Task: estimate the r²SCAN+SOC result for conduction-band electrons in shirokshinite (KNaMg2Si4O10F2).
Answer: Seebeck coefficient at 300 K (doping 1e+18 per cm³) -405 μV/K, Seebeck coefficient at 300 K (doping 1e+19 per cm³) -214 μV/K and Seebeck coefficient at 300 K (doping 1e+20 per cm³) -69 μV/K

Q: What does r²SCAN+SOC give for conduction-band electrons in tetragonal Ag2MgSiS4 (I-4)?
A: The Seebeck coefficient at 300 K (doping 1e+18 per cm³) is -319 μV/K, the Seebeck coefficient at 300 K (doping 1e+19 per cm³) is -140 μV/K and the Seebeck coefficient at 300 K (doping 1e+20 per cm³) is -38 μV/K.